Calculations on a neutral carbon-site vacancy in Nb$_{6}$CN$_{2}$ (P-3m1, no. 164) (36-site supercell, all Δμ = 0 relative to the elemental phases) with DFT (PBEsol) yield a defect formation energy of 3.0 eV.

Calculations on the (10-10) surface of Cd$_{3}$SSe$_{2}$ (P-3m1, no. 164) (film thickness 10.2 Å) with optB88-vdW yield a work function of 4.6 eV.

Calculations on Hg$_{4}$SeS$_{3}$ (Pmm2, no. 25) with DFT (PBEsol) yield an energy of formation of -0.2 eV/atom.

With rev-vdW-DF2, we obtain for a two-dimensional crystal of SnGeSe$_{2}$ (Pmc2$_{1}$, no. 26) (1-layer slab) (remark: doubtful) an electron affinity of 3.4 eV.

Calculations on the (010) surface of Tl$_{3}$AsSe$_{2}$S (Cm, no. 8) (film thickness 14.4 Å) with DFT (PBEsol) yield a calculated smallest direct gap of 0.832 eV.

Calculations on In$_{5}$GaP$_{6}$ (P3m1, no. 156) with DFT (PBE) yield an elastic constant C13 of 32.73 GPa, an elastic constant C33 of 122.0 GPa, an elastic constant C44 of 29.46 GPa, a Poisson's ratio (Hill average) of 0.271 and a Vickers hardness (empirical estimate) of 5.007 GPa.

With DFT (PBE), we obtain for the (110) surface of Pt$_{3}$NiS$_{4}$ (Pmmm, no. 47) (film thickness 9.0 Å) an ionization energy of 5.4 eV.

Calculations on Sn3S2Se4 (Cm) with PBE+D3(BJ) yield a hole mass (harmonic mean over directions) of 1.086 m_e.